formula	symmetry	system	functional	result	lab value
PbSn<sub>2</sub>Si	R3m	in the Sn<sub>2</sub>GeSi lattice	DFT (PBEsol)	density of states within about 0.2 eV of the Fermi level 0.088 states/eV per atom	-
Ru3Pt	Pmm2	-	r2SCAN meta-GGA	density of states within about 0.2 eV of the Fermi level 1.064 states/eV per atom; mean Fermi velocity 3.902 10⁵ m/s	-
Pd<sub>2</sub>FeMn	I-4m2	in the MnFeNi<sub>2</sub> lattice	DFT (PBEsol)	density of states within about 0.2 eV of the Fermi level 1.106 states/eV per atom; mean Fermi velocity 2.569 10⁵ m/s; spin polarisation near the Fermi level -19.64 %; largest spin moment on one atom 3.063 μB	-
Ti (titanium)	Fm-3m	-	DFT (PBE)	density of states within about 0.2 eV of the Fermi level 1.731 states/eV per atom; mean Fermi velocity 3.351 10⁵ m/s; shear modulus (Hill average) 37.10 GPa; Young's modulus (Hill average) 99.99 GPa; elastic constant C11 133.6 GPa; elastic constant C12 97.14 GPa	Ti (P63/mmc): shear modulus 43.8 GPa (293 K, isotropic aggregate); Ti (hcp, P63/mmc): Young's modulus 120 GPa